Computed values

Within r²SCAN, TiNb2Mo in P4/mmm is found to have a spectral extent of optical hyperbolicity of 0.00 eV and a mean imaginary dielectric constant ε₂ due to interband transitions at wavelengths of 800 to 2500 nm of 46. YGe2 in #65 was studied in r²SCAN, where its spectral extent of optical hyperbolicity equals 0.00 eV and its mean imaginary dielectric constant ε₂ due to interband transitions at wavelengths of 800 to 2500 nm equals 45. Ba3Si2N2 in #11 was studied in r2SCAN+rVV10, where its spectral extent of optical hyperbolicity equals 0.65 eV and its mean imaginary dielectric constant ε₂ due to interband transitions at wavelengths of 800 to 2500 nm equals 2.1. Ca2Au7Ge in #115 was studied in r²SCAN, where its spectral extent of optical hyperbolicity equals 0.00 eV and its mean imaginary dielectric constant ε₂ due to interband transitions at wavelengths of 800 to 2500 nm equals 47. Within r²SCAN, Sr2Mg6In3 in #189 is found to have a spectral extent of optical hyperbolicity of 0.00 eV and a mean imaginary dielectric constant ε₂ due to interband transitions at wavelengths of 800 to 2500 nm of 42. ScZr5C6 in #12 was studied in r²SCAN, where its spectral extent of optical hyperbolicity equals 0.00 eV and its mean imaginary dielectric constant ε₂ due to interband transitions at wavelengths of 800 to 2500 nm equals 25. TaRu3 in #44 was studied in r²SCAN, where its spectral extent of optical hyperbolicity equals 0.00 eV and its mean imaginary dielectric constant ε₂ due to interband transitions at wavelengths of 800 to 2500 nm equals 56. Within r²SCAN, Mg5In5Ga2 in #12 is found to have a spectral extent of optical hyperbolicity of 0.00 eV and a mean imaginary dielectric constant ε₂ due to interband transitions at wavelengths of 800 to 2500 nm of 87. AgZr4S8 in #166 was studied in r²SCAN, where its spectral extent of optical hyperbolicity equals 0.42 eV and its mean imaginary dielectric constant ε₂ due to interband transitions at wavelengths of 800 to 2500 nm equals 0.13. Within r²SCAN, ThNiIn in #189 is found to have a spectral extent of optical hyperbolicity of 0.00 eV and a mean imaginary dielectric constant ε₂ due to interband transitions at wavelengths of 800 to 2500 nm of 38. Within r²SCAN, Nb11Ru in #71 is found to have a spectral extent of optical hyperbolicity of 0.00 eV and a mean imaginary dielectric constant ε₂ due to interband transitions at wavelengths of 800 to 2500 nm of 38. Within r²SCAN, Ni2Cu3In in P6/mmm is found to have a spectral extent of optical hyperbolicity of 0.00 eV and a mean imaginary dielectric constant ε₂ due to interband transitions at wavelengths of 800 to 2500 nm of 32. Y2Cu3AuAl4 in #115 was studied in r²SCAN, where its spectral extent of optical hyperbolicity equals 0.00 eV and its mean imaginary dielectric constant ε₂ due to interband transitions at wavelengths of 800 to 2500 nm equals 31. Within r²SCAN, InGa3Sn3 in #176 is found to have a spectral extent of optical hyperbolicity of 0.00 eV and a mean imaginary dielectric constant ε₂ due to interband transitions at wavelengths of 800 to 2500 nm of 116. Mg2AuGa in P21/m was studied in r²SCAN, where its spectral extent of optical hyperbolicity equals 0.00 eV and its mean imaginary dielectric constant ε₂ due to interband transitions at wavelengths of 800 to 2500 nm equals 35. CeSi2 in #141 was studied in r²SCAN, where its spectral extent of optical hyperbolicity equals 0.00 eV and its mean imaginary dielectric constant ε₂ due to interband transitions at wavelengths of 800 to 2500 nm equals 39. Within r²SCAN, La2YPd2 in #127 is found to have a spectral extent of optical hyperbolicity of 0.00 eV and a mean imaginary dielectric constant ε₂ due to interband transitions at wavelengths of 800 to 2500 nm of 42. Within r²SCAN, SrPd2Al5 in #71 is found to have a spectral extent of optical hyperbolicity of 0.00 eV and a mean imaginary dielectric constant ε₂ due to interband transitions at wavelengths of 800 to 2500 nm of 34. Within r²SCAN, SrPtZn2 in R3m is found to have a spectral extent of optical hyperbolicity of 0.00 eV and a mean imaginary dielectric constant ε₂ due to interband transitions at wavelengths of 800 to 2500 nm of 33. Hf2CuGa in #38 was studied in r²SCAN, where its spectral extent of optical hyperbolicity equals 0.00 eV and its mean imaginary dielectric constant ε₂ due to interband transitions at wavelengths of 800 to 2500 nm equals 30. Within r²SCAN, CaAu2InGa in #129 is found to have a spectral extent of optical hyperbolicity of 0.00 eV and a mean imaginary dielectric constant ε₂ due to interband transitions at wavelengths of 800 to 2500 nm of 46. Mg2Rh2Ga in #127 was studied in r²SCAN, where its spectral extent of optical hyperbolicity equals 0.37 eV and its mean imaginary dielectric constant ε₂ due to interband transitions at wavelengths of 800 to 2500 nm equals 12. SrNi5Si3 in Cmcm was studied in r²SCAN, where its spectral extent of optical hyperbolicity equals 0.00 eV and its mean imaginary dielectric constant ε₂ due to interband transitions at wavelengths of 800 to 2500 nm equals 38. Within r²SCAN, Ca2Ru2Al in Immm is found to have a spectral extent of optical hyperbolicity of 0.24 eV and a mean imaginary dielectric constant ε₂ due to interband transitions at wavelengths of 800 to 2500 nm of 18. Within r²SCAN, ZrTiCSb in #164 is found to have a spectral extent of optical hyperbolicity of 0.00 eV and a mean imaginary dielectric constant ε₂ due to interband transitions at wavelengths of 800 to 2500 nm of 35. Within r²SCAN, Sr2MgAu2 in #127 is found to have a spectral extent of optical hyperbolicity of 0.00 eV and a mean imaginary dielectric constant ε₂ due to interband transitions at wavelengths of 800 to 2500 nm of 29. V2Mo in C2/m was studied in r²SCAN, where its spectral extent of optical hyperbolicity equals 0.00 eV and its mean imaginary dielectric constant ε₂ due to interband transitions at wavelengths of 800 to 2500 nm equals 36. CaCu6Ge2 in #123 was studied in r²SCAN, where its spectral extent of optical hyperbolicity equals 0.00 eV and its mean imaginary dielectric constant ε₂ due to interband transitions at wavelengths of 800 to 2500 nm equals 35. Within r²SCAN, Ni12B5As in #71 is found to have a spectral extent of optical hyperbolicity of 0.00 eV and a mean imaginary dielectric constant ε₂ due to interband transitions at wavelengths of 800 to 2500 nm of 53. Within r²SCAN, PdPt3Al4 in R3 is found to have a spectral extent of optical hyperbolicity of 0.00 eV and a mean imaginary dielectric constant ε₂ due to interband transitions at wavelengths of 800 to 2500 nm of 27. Within r²SCAN, Sr2Ag12Al5 in R-3m is found to have a spectral extent of optical hyperbolicity of 0.00 eV and a mean imaginary dielectric constant ε₂ due to interband transitions at wavelengths of 800 to 2500 nm of 62. MgPd2Al9 in #141 was studied in r²SCAN, where its spectral extent of optical hyperbolicity equals 0.00 eV and its mean imaginary dielectric constant ε₂ due to interband transitions at wavelengths of 800 to 2500 nm equals 83.